{"compound": "SrMg2InZn", "space_group": "I4mm", "method": "GGA-PBEsol", "calculated energy gap [eV]": 0.00}
{"compound": "MgHg2Zn3Te6", "space_group": "P3m1", "system": "-3.6% uniaxial strain along [0001]", "method": "r²SCAN", "energy difference ΔE with respect to the unstrained lattice [meV atom⁻¹]": 9.246, "uniaxial stress (tension positive) [GPa]": -2.569}
{"compound": "SSeTe₂Zn₄", "space_group": "No. 8", "method": "r²SCAN", "ΔEf [eV per atom]": -0.69}
{"compound": "Al₃CuY₂", "space_group": "No. 156", "method": "HSE", "cell volume per atom [Å3/atom]": 20.7}
{"compound": "IrPtW₂", "space_group": "No. 123", "method": "PET-OMAD-S (machine-learned potential)", "B0 [GPa]": 326}
{"compound": "Lu₂MgO₆Si", "space_group": "No. 148", "method": "SCAN+rVV10", "ΔEf [eV per atom]": -3.50}
{"compound": "VCo2", "space_group": "Immm", "method": "r²SCAN", "remark": "doubtful; without LO-TO splitting", "maximum zone-center phonon frequency (no LO-TO splitting) [1/cm]": 294}
{"compound": "In4P2AsSb", "space_group": "P3m1", "system": "-1% biaxial strain in the (0001) plane", "method": "vdW-DF2", "cell volume per atom [Å3/atom]": 31.8}
{"compound": "LaAgCdAs2", "space_group": "P3m1", "method": "r²SCAN", "lowest Γ-point phonon frequency excluding acoustic modes (imaginary reported as negative) [1/cm]": 57.90, "average lattice thermal conductivity at room temperature [W/(m K)]": 2.204, "lattice thermal conductivity perpendicular to the c axis at room temperature [W/(m K)]": 2.654, "c-axis phonon thermal conductivity κph at room temperature [W/(m K)]": 1.305, "κl,avg (300 K, no isotope scattering) [W/(m K)]": 2.210}
{"compound": "Si₈TaW₃", "space_group": "No. 47", "method": "GGA-PBEsol", "cell volume per atom [Å3/atom]": 13.6}
{"compound": "TiPdSi", "space_group": "P63mc", "method": "GGA-PBEsol", "lowest Γ-point phonon frequency excluding acoustic modes (imaginary reported as negative) [1/cm]": 119.6, "ρab (phonon-limited, 300 K) [μΩ cm]": 40.16, "c-axis electron-phonon resistivity at room temperature [μΩ cm]": 79.87, "electron-phonon mass enhancement parameter λ": 0.241, "conduction-electron mean free path at room temperature [nm]": 10.21}
{"compound": "Cu2Ga3", "space_group": "P-3m1", "system": "on the lattice of Cu2Al3", "method": "GGA-PBEsol", "remark": "without LO-TO splitting", "maximum zone-center phonon frequency (no LO-TO splitting) [1/cm]": 235}